First-principles data

crystal & symmetry & functional & result \\
\hline
monoclinic BiSe₂ & C2/m, #12 & r2SCAN+rVV10 & m*_DOS,h 2.0 m₀; effective DOS Nv (T = 300 K) 6.9e+19 cm^-3; energy separation between the two highest valence bands 0.13 eV \\
Ce2H2BrCl3 & P3m1 & r2SCAN+rVV10 & shortest Ce–H bond length 2.30 Å; shortest Ce–Cl bond length 2.89 Å; shortest H–Br bond length 3.01 Å \\
orthorhombic Ni₄AlGe & Pmc2₁, #26 & DFT-r2SCAN & Ni 3d projected DOS at the Fermi level (states/eV per Ni atom) 0.39; Al 3p projected DOS at the Fermi level (states/eV per Al atom) 0.17; Ge 4s projected DOS at the Fermi level (states/eV per Ge atom) 0.025; Ge 4p projected DOS at the Fermi level (states/eV per Ge atom) 0.19 \\
tetragonal AlNbO₄ & I4₁md, #109 & r2SCAN shifted to the HSE06 gap & long-wavelength refractive index 2.15; clamped-ion dielectric permittivity ε(∞) 4.61; index of refraction n for 589 nm light 2.21; long-wavelength birefringence 0.081; Δn(589 nm) 0.080; Abbe value 25 \\
tetragonal Ag₂MnInSe₄ & I4̄, #82 & r2SCAN+rVV10 & plasma energy ħω_p 2.14 eV; root mean square (RMS) electron velocity on the Fermi surface 3.24 ×10⁵ m/s; ρ0λ product 40.2 ×10⁻¹⁶ Ω m²; lowest Drude plasma frequency 2.11 eV; highest plasma frequency ωp in any direction 2.20 eV; resistivity scaling figure of merit ρλ for the best axis 39.5 ×10⁻¹⁶ Ω m² \\
orthorhombic Hf₄BN₂ & Cmcm, #63 & DFT-r2SCAN & density of states at the Fermi level with spin-orbit coupling 0.28 per eV per atom; cohesive energy including spin-orbit coupling 7.03 eV atom⁻¹ \\
MnZn6 & R-3m & DFT-r2SCAN & ⟨q_Bader⟩(Mn) 0.48 e; ⟨q_Bader⟩(Zn) -0.08 e \\
tetragonal CaRu₂Ga₂B & P4/mmm, #123 & DFT-r2SCAN & imaginary part of the dielectric constant due to interband transitions at 3 eV 11; imaginary part of the dielectric constant due to interband transitions at 5 eV 9.0 \\